formula & space group & functional & compression modulus [GPa] \\
\hline
Nd7Pt3 & P63mc & r2SCAN & 55 \\